DFT results

formula & case & method & remark & result \\
\hline
Si₃N₄ on polar Al₀.₂₅Ga₀.₇₅N surfaces & N dangling bond (backed by three Ga) (charge 0; spin moment 1 μB; 1.0 Å into the Al0.25Ga0.75N from the interface at the N face (000-1) of Al0.25Ga0.75N; nearest its centre are N at 0.0 Å, Ga at 1.9 Å and Ga at 1.9 Å) in a stack & PBEsol on HSE06 geometries & atoms' shifts narrowly missed their lab check; one small model of the interface & defect-induced initial-state N 1s core-level shift for one atom 0.0 Å from the defect center 0.13 eV; defect-induced initial-state Ga 2p binding-energy shift averaged over 3 atoms 1.9 Å from the defect center -0.17 eV; defect-induced initial-state N 1s core-level shift for one atom 2.9 Å from the defect center -0.05 eV; defect-induced initial-state Ga 2p core-level shift for one atom 2.9 Å from the defect center -0.09 eV; defect-induced initial-state N 1s binding-energy shift averaged over 2 atoms 3.0 Å from the defect center -0.06 eV; initial-state contribution to the defect-induced N 1s binding-energy shift ΔE_B of an individual atom 3.1 Å from the defect center (algebraically lower of 2 distinct shifts at that distance) -0.07 eV \\
Al₂O₃/Al₀.₂₅Ga₀.₇₅N(0001) stack & N dangling bond (backed by three Ga) (charge -1; 1.0 Å into the Al0.25Ga0.75N from the interface at the N face (000-1) of Al0.25Ga0.75N; nearest its centre are N at 0.0 Å, Ga at 1.9 Å and Ga at 1.9 Å) in a stack & PBEsol on HSE06 geometries & atoms' shifts narrowly missed their lab check; one small model of the interface; the glass has partly ordered & defect-induced initial-state N 1s core-level shift for one atom 0.0 Å from the defect center -1.91 eV; defect-induced initial-state Ga 2p binding-energy shift averaged over 3 atoms 1.9 Å from the defect center -0.81 eV; defect-induced initial-state Ga 2p core-level shift for one atom 3.1 Å from the defect center -0.46 eV; defect-induced initial-state N 1s binding-energy shift averaged over 3 atoms 3.1 Å from the defect center -0.54 eV; defect-induced initial-state N 1s binding-energy shift averaged over 6 atoms 3.2 Å from the defect center -0.41 eV; defect-induced initial-state O 1s core-level shift for one atom 3.4 Å from the defect center -0.44 eV \\